{"formula": "Pb3Ge13", "sg": "P3m1", "case": "at 4 GPa", "xc": "SCAN", "calculated energy band gap [eV]": 0.00}
{"formula": "Ta2VC3", "sg": "C2/m", "case": "C2/m order", "xc": "SCAN", "average DOS within approximately ±0.4 eV of the Fermi level [states/eV per atom]": 0.407}
{"formula": "gallium arsenide", "sg": "Pa-3", "case": "fixed InAs cell", "xc": "LDA", "nearest-neighbor distance averaged over all atoms [Å]": 2.475, "mean Ga-site bond distance (CN = 4) [Å]": 2.614}
{"formula": "Bi3Sb", "sg": "Pm", "case": "+0.75% uniaxial strain along [001]", "xc": "HSEsol", "calculated energy band gap [eV]": 0.00}
{"formula": "V4FeS8", "sg": "F-43m", "xc": "r2SCAN", "mass per unit volume [g/cm^3]": 3.695, "nearest-neighbor distance averaged over all atoms [Å]": 2.301, "a [Å]": 9.753, "mean Fe-site bond distance (CN = 4) [Å]": 2.275}
{"formula": "zirconium diselenide", "case": "nanosheet", "xc": "HSE06", "calculated E_g (direct) [eV]": 1.873}
{"formula": "TiNbSi2", "sg": "Immm", "xc": "PBEsol", "polycrystalline transverse sound velocity [km/s]": 3.563, "Θ_D (elastic) [K]": 482.4}
{"formula": "GeSi2N4", "sg": "Pm", "case": "-1% biaxial strain parallel to (100)", "xc": "PET-OMat-S (machine-learned potential)", "V/N [Å^3/atom]": 11.1}